Calculated properties

r2SCAN run on Ba2Sc2O5 (space group #123) finished: mass per unit volume = 5.227 g/cc, mean nearest-neighbour distance = 2.219 angstrom, lattice parameter a = 4.143 angstrom, cell length c = 8.226 angstrom, ⟨d⟩ from the Sc site to its 5 NNs = 2.071 angstrom
PET-OMat-S (machine-learned potential) run on LaYIr2B2N2 (space group #99) finished: wavenumber of the lowest-lying optical phonon at the Brillouin zone centre (negative if imaginary) = 87.53 cm^-1
PBEsol run on W2Co3Al (space group #65), -3.6% biaxial strain in the (001) plane, other dimensions held finished: average DOS within approximately ±0.2 eV of the Fermi level = 0.778 states/eV per atom, energy relative to the unstrained structure = 65.86 meV atom⁻¹, mean in-plane stress σ∥ (positive = tensile) = -25.93 GPa
rVV10 run on ZnSb2Se (space group #160) (remark: doubtful: it relaxed to a cell whose proportions differ from the given one's by over 8%) finished: cell volume per atom = 30.0 Å^3/atom
DD-RSH-CAM run on Ag3TaSSe3 (space group R3m), -2.25% biaxial strain in the (0001) plane, other dimensions held finished: computed minimum direct band gap = 3.608 eV
r2SCAN run on MnCo4Pd (space group #10) finished: computed band gap Eg = 0.00 eV
WC run on caesium silver bismuth chloride double perovskite (space group #225) finished: computed band gap Eg = 1.56 eV; vs measured: band gap 2.77 eV (elpasolite (double perovskite), powder, indirect)
HSE06 run on La2AuZnSi2 (space group #187) finished: wavenumber of the lowest-lying optical phonon at the Brillouin zone centre (negative if imaginary) = 65.66 cm^-1
rVV10 run on YZnAsS (space group #166), on the lattice of YZnPS (remark: without LO-TO splitting) finished: top zone-centre optical mode = 286 cm^-1
SCAN0 run on Be3MgTe4 (space group #215) finished: cell volume per atom = 24.8 Å^3/atom
PBEsol run on Sc2Ag2AlIn (space group #6) (remark: doubtful: it relaxed to a cell whose proportions differ from the given one's by over 8%) finished: average DOS within approximately ±0.4 eV of the Fermi level = 0.688 states/eV per atom, frequency of the highest optical mode at Γ in the computed cell = 274.7 cm^-1, ScAgIn–ScAgAl mixing energy (P-6m2 endmembers as reference) = 11.16 meV atom⁻¹
PBEsol run on Cs2TiF4Cl2 (space group C2/m), -1.6% biaxial strain in the (001) plane finished: computed minimum direct band gap = 3.437 eV